Within transition-state theory on optB88-vdW//r2SCAN+rVV10, the reaction AlMe2(OiPr) → AlMe(OiPr)* + Me* (AlMe2(OiPr) = isopropoxodimethylaluminium) on amorphous HfO2 surface bearing 6.7 OH groups per nm² (lateral cell area 1.19 nm², under 10 Pa of gas) (remark: r2SCAN+rVV10 missed its lab check on sticking probabilities; includes a rearrangement of the surface; one patch of a glass that a learned potential made; the product can fall back, so it assumes a further step that takes 1 s; with estimated vibrations) is found to have a common logarithm of the net per-site reaction rate in s⁻¹ at 150 °C, competition from other reactions ignored of -5.3, a common logarithm of the net per-site reaction rate in s⁻¹ at 250 °C, competition from other reactions ignored of -4.4, a common logarithm of the net per-site reaction rate in s⁻¹ at 350 °C, competition from other reactions ignored of -3.7 and a common logarithm of the net per-site reaction rate in s⁻¹ at 450 °C, competition from other reactions ignored of -3.3. Within transition-state theory on HSE06-D3(BJ)//r2SCAN+rVV10, the reaction OH* + PhCOOH → C7H5O2* + H2O (PhCOOH = benzoic acid) on SiOCH, modeled as methylated amorphous SiO2 with 2.8 Si-CH3 and 1.4 OH per nm² (lateral cell area 1.45 nm², under 10 Pa of gas) (remark: r2SCAN+rVV10 missed its lab check on sticking probabilities; one patch of a glass that a learned potential made; the slab may have a lower form) is found to have a common logarithm of the net per-site reaction rate in s⁻¹ at 150 °C, competition from other reactions ignored of -4.5, a common logarithm of the net per-site reaction rate in s⁻¹ at 250 °C, competition from other reactions ignored of -3.9, a common logarithm of the net per-site reaction rate in s⁻¹ at 350 °C, competition from other reactions ignored of -3.5 and a common logarithm of the net per-site reaction rate in s⁻¹ at 450 °C, competition from other reactions ignored of -3.2. Within transition-state theory on r2SCAN+rVV10, the reaction Ru(EtCp)2 → C14H17Ru* + H* (by C-H scission, and then H2O leaves to the gas; Ru(EtCp)2 = bis(ethylcyclopentadienyl)ruthenium) at a full inhibitor layer of (dimethylamino)trimethylsilane (bound by SiMe3(NMe2) + H* → SiC3H9* + C2H7N; 2.8 per nm²) on Cu2O(100) with 5.6 bridging OH per nm² (a model of copper's native oxide) (1.43 nm² cell, gas at 10 Pa) (remark: not checked against measurements; a higher saddle may lie on the way; a surface atom is drawn up, over an unknown barrier; an unconfirmed saddle; with estimated vibrations) is found to have a common logarithm of the net per-site reaction rate in s⁻¹ at 150 °C, competition from other reactions ignored of -32.9, a common logarithm of the net per-site reaction rate in s⁻¹ at 250 °C, competition from other reactions ignored of -26.2 and a common logarithm of the net per-site reaction rate in s⁻¹ at 350 °C, competition from other reactions ignored of -21.5. Within transition-state theory on r2SCAN+rVV10, the reaction SiH(NMe2)3 → SiH(NMe2)2* + NMe2* (SiH(NMe2)3 = tris(dimethylamino)silane) on pristine Cu(111) (lateral cell area 0.88 nm², under 10 Pa of gas) (remark: this method missed its lab check on sticking probabilities; the product can fall back, so it assumes a further step that takes 1 s; with estimated vibrations) is found to have a common logarithm of the net per-site reaction rate in s⁻¹ at 150 °C, competition from other reactions ignored of -4.3, a common logarithm of the net per-site reaction rate in s⁻¹ at 250 °C, competition from other reactions ignored of -6.5, a common logarithm of the net per-site reaction rate in s⁻¹ at 350 °C, competition from other reactions ignored of -8.0 and a common logarithm of the net per-site reaction rate in s⁻¹ at 450 °C, competition from other reactions ignored of -9.0.